{"compound": "boron nitride", "space_group": "F-43m", "system": "Cr atom occupying a B lattice site (Cr_B), charge 0, spin 3/2, about C2v symmetry, nucleus: Cr with 4 N at 1.81 to 1.82 Å, part of the defect and with the most spin", "method": "DD-PBE0 on HSE06 geometries", "remark": "not checked against measurements", "quadrupole coupling eQVzz/h of ⁵³Cr [MHz]": 47.5}
{"compound": "diamond cubic elemental silicon", "system": "complex formed by a Zn substitutional and a Cr interstitial (Zn_Si–Cr_i), charge 0, spin 2, about Cs symmetry, nucleus: Cr with 1 Zn at 2.45 Å and 9 Si at 2.54 to 2.84 Å, part of the defect and with the most spin", "method": "PBEsol on HSE06 geometries", "remark": "not checked against measurements", "quadrupole coupling eQVzz/h of ⁵³Cr [MHz]": 7.51}
{"compound": "A-lanthanum(III) oxide", "system": "Cr atom occupying a La lattice site (Cr_La), charge 0, spin 3/2, about Cs symmetry, nucleus: Cr with 4 O at 1.86 to 1.94 Å, part of the defect and with the most spin", "method": "DD-PBE0 on HSE06 geometries", "remark": "not checked against measurements", "quadrupole coupling eQVzz/h of ⁵³Cr [MHz]": -22.9}
{"compound": "ordered Hf0.5Zr0.5O2", "space_group": "Pc", "system": "Cr atom occupying a Hf lattice site (Cr_Hf), polar orthorhombic phase, Hf and Zr in alternate (001) planes, charge -1, spin 3/2, about C1 symmetry, nucleus: Cr with 6 O at 1.94 to 2.21 Å, part of the defect and with the most spin", "method": "hybrid DFT (HSE06)", "remark": "not checked against measurements", "quadrupole coupling eQVzz/h of ⁵³Cr [MHz]": -6.82, "field-gradient asymmetry η": 0.35}
{"compound": "zinc-blende Si0.5Ge0.5", "system": "Cr interstitial (Cr_i), an ordered alloy, charge +1, spin 5/2, about Td symmetry, nucleus: Cr with 4 Si at 2.51 Å and 6 Ge at 2.81 to 2.82 Å, part of the defect and with the most spin", "method": "hybrid DFT (HSE06)", "remark": "not checked against measurements", "quadrupole coupling eQVzz/h of ⁵³Cr [MHz]": 0.00}
{"compound": "wurtzite aluminium nitride", "system": "Cr atom occupying an Al lattice site (Cr_Al), charge 0, spin 3/2, about Cs symmetry, nucleus: Cr with 4 N at 1.95 to 1.98 Å, part of the defect and with the most spin", "method": "PBEsol on HSE06 geometries", "remark": "not checked against measurements", "quadrupole coupling eQVzz/h of ⁵³Cr [MHz]": -26.8}